DFT results

Compound, Space group, Theory, Mean density of states in a window of roughly ±0.4 eV centred on EF [states/eV per atom]
CaPt3B, #187, HSE12s, 0.143